First-principles data

Al2NP in P3m1, -1.2% biaxial strain in the (10-10) plane
functional: PET-MAD-S 1.6 (machine-learned potential)
E(ε) − E(0): 3.444 meV/atom
mean in-plane stress σ_∥ (positive = tensile): -3.136 GPa

2H-AgGaO2
functional: PBE+D3
remark: doubtful
hole effective mass (harmonic mean over directions): 1.479 m_e